Task: estimate the PBEsol result for Na2Li2SrP2 (space group R-3m).
Answer: C33 58.07 GPa, C44 27.50 GPa, polycrystalline Poisson's ratio ν (Hill average) 0.185, isotropic aggregate V_P 5.613 km s⁻¹, v_t (polycrystal) 3.489 km s⁻¹ and Debye temperature Θ_D from the average sound velocity 418.8 K